First-principles data

When H interstitial near the amorphous HfO2/amorphous InGa3Zn2O8 interface (1.4 Å inside a-InGa3Zn2O8 from interface 1, coordinated by 1 O (q = +1) or by 1 In and 1 Zn (q = -1)) is calculated with HSE06 (remark: one site in one model; shallow levels aren't counted), the equilibrium charge state over the entire bandgap of amorphous InGa3Zn2O8 is 1 e. We ran LAK on r2SCAN geometries on a Zn atom (bonded to 5 O at 1.99 to 2.28 Å) in a-InGaZnO (In:Ga:Zn = 5:1:3) (no defects, quench #1) (remark: such values missed their lab check; a learned potential made the glass) and found that its ⁶⁷Zn C_Q is 18.1 MHz. When the reaction H* + H* → H2(g) (recombinative desorption) at the two atoms of one dimer (Si-H and C-H) on clean Si(001)-(2×1) apart from the reaction site (slab model with a 2.36 nm² lateral cell) is calculated with RPBE//r2SCAN+rVV10 (remark: r2SCAN+rVV10 missed its lab check on barriers), the activation barrier is 2.68 eV and the reverse barrier from the adsorbed products is 0.81 eV. When (cyclopentadienyl)tris(dimethylamido)hafnium adsorbed on a full inhibitor layer of acetylacetone (enol) (bound by Hacac → C5H7O2* + ½ H2; 2.7 per nm²) on bare (110) face of tungsten (1.48 nm² of surface per supercell) is calculated with optB88-vdW//r2SCAN+rVV10 (remark: not checked against measurements), the molecular ΔE_ads (negative for binding) is -0.97 eV. We ran ωB97M-V/SMD//B3LYP-D4 on the aqueous cleavage of the B-O bond of B(OH)2-OPO(OH)2 (a cluster model of borophosphosilicate glass) by water (model with 3 extra explicit waters, reacting associatively in pure water) (remark: this method missed its lab check; in ωB97M-V/SMD it lies below a neighboring minimum, so is no barrier from that side) and found that its Gibbs free energy of the second transition state (H transfer) relative to the separated reactants at 25 °C is 1.4 kJ/mol. When the reaction AgCl(C2H4)(g) + e⁻ → AgCl(g) + C2H4⁺(g) + 2e⁻ is calculated with r2SCAN-D4//ωB97X-D3(BJ) (remark: not checked against measurements), the 0 K thermochemical threshold energy is 11.51 eV. We ran r2SCAN on r2SCAN+rVV10 geometries on a C atom (in CHOS; bonded to H, O and S) of reacted COS (turned into CHOS (with H from the slab, on Ru)) on Ru(0001) slab with H adatoms in threefold fcc sites at full monolayer coverage (areal coverage of 0.99 per square nanometer) (remark: other products may be lower) and found that its Bader atomic charge q(C) in the electronic ground state is 0.99 e, its QTAIM charge of C in the presence of the core hole, including the hole's charge is 0.03 e and its adsorbate Bader electron gain in the core-hole state (overstates charge transfer) is 0.91. We ran rev-vdW-DF2//r2SCAN+rVV10 on the removal of one surface atom as CuI(g) on Cu(110) surface carrying 5.6 adsorbed iodine atoms per nm², with no termination before adsorption (periodic surface cell, 0.72 nm² in area) (remark: not checked against measurements; an upper bound) and found that its E_rem, lowest value among the sites found, any ligands sourced from the surface is 3.77 eV. When an antiparallel bilayer of SnS2 on GaS sliding from AbbA BaC to AbbA CbA stacking (atomic planes listed from the bottom, A/B/C for anions, layers strained to share one in-plane unit cell) is calculated with rev-vdW-DF2 (remark: not checked against measurements), the lattice constant is 3.635 Å, the Δ(V_vac,top − V_vac,bottom) is 11.0 mV and the reversible 2D polarisation P⊥ (half the absolute change in perpendicular dipole moment per unit area) is 0.049 pC/m. When the octahedral-to-trigonal-bipyramidal coordination change from singlet [GaCl(OH)(H2O)4]⁺ to singlet [GaCl(OH)(H2O)3]⁺ in water (reaction balanced with liquid water) is calculated with r2SCAN-D4/SMD//B3LYP-D4 with no outer waters (remark: not checked against measurements), the standard free energy change ΔG° at 25 °C is 2.0 kJ/mol. When an O atom (bonded to 3 In at 2.07 to 2.14 Å) in amorphous InGaZnO4 cooled from the melt at 270 K/ps (no defects, quench #2) is calculated with r2SCAN with semicore states (remark: such values missed their lab check; a learned potential made the glass), the electric quadrupole coupling constant C_Q of the O-17 nucleus is 5.45 MHz. When a free-standing (111) slab of polar orthorhombic (Pca21) HfO2 with 5 cation layers (P ∥ c, 2 H2O(ads) per face and 1 H⁺ transferred (+ face → − face) per 45 Å² cell) is calculated with one-shot HSE06 on r2SCAN+rVV10 orbitals and geometries (remark: not checked against measurements; sensitive to the arrangement of H; the k-mesh can miss a band edge), the Eea relative to the bulk conduction-band edge (positively polarised face) is 0.70 eV and the electron affinity χ of the negatively poled surface, referenced to the bulk conduction band minimum is 1.03 eV. We ran collision-limit rate theory on r2SCAN-D4//ωB97X-D3(BJ) on gas-phase ligand exchange between Nb(CH3)3Cl2 and BH3 to form NbH(CH3)3Cl and BH2Cl (remark: not checked against measurements; no saddle was found, and the real rate may be far lower; the pair may be trapped as a complex) and found that its upper-bound log₁₀[k∞(100 °C)/(cm³ molec⁻¹ s⁻¹)] is -18.1, its upper-bound log₁₀[k∞(200 °C)/(cm³ molec⁻¹ s⁻¹)] is -15.8, its upper-bound log₁₀[k∞(300 °C)/(cm³ molec⁻¹ s⁻¹)] is -14.3 and its upper-bound log₁₀[k∞(400 °C)/(cm³ molec⁻¹ s⁻¹)] is -13.3. We ran r2SCAN + Boltzmann transport with a constant mean free path on Lu3TlC (space group Pm-3m) (r2SCAN structure) (remark: this method missed its lab check; its Fermi surface is small, so slight doping could change this greatly) and found that its low-field Hall coefficient R0 at T = 295 K is -170 ×10⁻¹⁰ m³/C. When the reaction O-H* + Ru(dmpd)2 → O-Ru(dmpd)* + Hdmpd (Ru(dmpd)2 = bis(2,4-dimethylpentadienyl)ruthenium) at a full inhibitor layer of (dimethylamino)trimethylsilane (bound by SiMe3(NMe2) + H* → SiC3H9* + C2H7N; 0.7 per nm²) on model SiOCH: methylated a-SiO2, 2.8 Si-CH3 nm⁻², 1.4 OH nm⁻² (lateral cell area 1.45 nm², under 10 Pa of gas) is calculated with transition-state theory on optB88-vdW//r2SCAN+rVV10 (remark: not checked against measurements; one patch of a glass that a learned potential made; the slab may have a lower form; with estimated vibrations), the Arrhenius activation energy at 250 °C, relative to the adsorbed state is 1.38 eV, the base-10 logarithm of the unimolecular rate constant from the adsorbed state in s⁻¹ at 250 °C is 0.6, the log10 kr (reverse reaction, kr in s⁻¹) at 250 °C is 7.0, the Ea for desorption of the gaseous product (Arrhenius, 250 °C) is 1.03 eV, the common logarithm of k_des in s⁻¹ for the volatile product at 250 °C is 10.0 and the log10 of the reaction probability per impingement at T = 250 °C is -10.7. We ran r²SCAN on an O atom (bonded to 3 In and 1 Ga; 2.99 Å from the defect) at an O vacancy (charge 0; the missing O was bonded to 4 In; nearest metals In at 1.9 Å, In at 2.1 Å, In at 2.2 Å, In at 2.6 Å and In at 3.6 Å) in In-Ga-O in the amorphous phase (In:Ga at. ratio 2:1) (remark: not checked against measurements; a learned potential made the glass; it may ionize in a larger cell; with the core hole its sign may differ) and found that its O 1s binding energy shift in the initial-state approximation, relative to the O mean in the pristine film is 0.09 eV and its O 1s binding energy shift in the initial-state approximation, relative to the same atom without the defect is -0.01 eV. We ran ωB97M-V//ωB97X-D3(BJ) (ωB97X-V for some structures) on gas-phase ligand exchange between MoF6 and AlCl3 to form MoClF5 and AlCl2F (remark: not checked against measurements) and found that its TS enthalpy at 298 K relative to separated reactants (singlet pathway, step 1 of 2) is -25.1 kJ/mol. When MoCl5 adsorbed on a full inhibitor layer of isopropanol (bound by iPrOH → C3H7O* + ½ H2; 3.9 per nm²), less one molecule per cell, on bare (110) face of molybdenum (1.54 nm² of surface per supercell) is calculated with transition-state theory on r2SCAN+rVV10 (remark: not checked against measurements; the inhibitors move aside, over an unknown barrier; with estimated vibrations), the kB T² d ln k_des/dT for molecular desorption at 400 °C is 5.32 eV, the log₁₀ of the Arrhenius prefactor for desorption of the intact molecule, in s⁻¹, at 400 °C is 18.1, the decadic logarithm of the molecular desorption rate constant in s⁻¹ at 250 °C is -33.3, the decadic logarithm of the molecular desorption rate constant in s⁻¹ at 400 °C is -21.8 and the decadic logarithm of the molecular desorption rate constant in s⁻¹ at 550 °C is -14.6. When aqueous [Mn(C2H4NO2)(H2O)4]⁺ (octahedral, sextet, ligand bound by 1 amine N and 1 carboxyl O; ligand, in any protonation state: glycinate) is calculated with B3LYP-D4/C-PCM with no outer waters, the O–H bond length of the H with the most positive partial charge is 0.971 Å, the zero-point energy is 432.9 kJ/mol and the ligancy of Mn is 6. When an isolated pair of neutral Mn and Se atoms (lowest electronic state found, the interaction energy over the bare nuclei's repulsion) is calculated with scalar-relativistic r2SCAN (remark: not checked against measurements), the ratio of the interatomic potential to the unscreened nuclear Coulomb repulsion at 0.25 Å is 0.182, the ratio of the interatomic potential to the unscreened nuclear Coulomb repulsion at 0.3 Å is 0.143, the ratio of the interatomic potential to the unscreened nuclear Coulomb repulsion at 0.35 Å is 0.115, the ratio of the interatomic potential to the unscreened nuclear Coulomb repulsion at 0.4 Å is 0.0887, the ratio of the interatomic potential to the unscreened nuclear Coulomb repulsion at 0.45 Å is 0.0695 and the ratio of the interatomic potential to the unscreened nuclear Coulomb repulsion at 0.5 Å is 0.0556. We ran harmonic transition-state theory on optB88-vdW//rev-vdW-DF2 on BH2OC(CH3)(CHC(CH3)(O))* → acac* + BH2* on Rh(211) (acac: acetylacetonate) (remark: the same calculation in rev-vdW-DF2 missed its lab check on barriers) and found that its log10 kf(200 °C) in s⁻¹ is 3.6, its log10 kf(300 °C) in s⁻¹ is 5.3, its log10 kf(400 °C) in s⁻¹ is 6.5, its log10 of the site-normalized backward rate constant in s⁻¹ at unit coverages, 300 °C is 4.4 and its log10 of the reactive sticking coefficient at 300 °C is 0.0. We ran r2SCAN+rVV10 on a lone Bi atom on free-standing graphene with a divacancy edge-decorated by one H per rim atom (4 rim atoms) (at the saddle point for penetration through the sheet) and found that its atom-to-midplane distance of the sheet is 0.00 Å, its Bader charge on the Bi atom is 1.00 e, its Hirshfeld spin moment of Bi is 0.73 μB, its total magnetic moment is 1 μB, its shortest Bi-C distance is 2.30 Å and its energy required to deform the sheet is 5.59 eV. We ran TASK on r2SCAN geometries on the P6₃mc phase of GaN with 1.39% of its gallium atoms replaced by magnesium (6.1×10²⁰ cm⁻³) (periodic neutral impurities, r2SCAN lattice of the undoped host, spin-orbit coupling neglected) (remark: the same calculation in HSE06 missed its lab check) and found that its rigid-band c-axis hole optical mass of the dopant-free host at the same carrier concentration is 1.47 m_0 and its optical effective mass perpendicular to the c axis of the undoped host in the rigid-band approximation at the same hole concentration is 1.41 m_0. We ran r²SCAN on a Co_{i} center in α-germanium and found that its cobalt Bader net charge at a total defect charge of +1 is 0.37 e and its cobalt Bader net charge at a total defect charge of 0 is 0.09 e.